We ran r2SCAN+rVV10 on AgBiO4Ru [Pnma, orthorhombic] and found that its ρ_calc is 8.81 g/cm3, its decomposition energy ΔE_d (compound minus competing phases) is 90 meV per atom and its energy of cohesion is 4.39 eV/atom.